Calculated properties

We ran BEEF-vdW on xenotime TbPO<sub>4</sub> and found that its lattice constant a is 7.012 Å and its lattice constant c is 6.098 Å. Measurements on it find a = 6.941, c = 6.07 Å (zircon).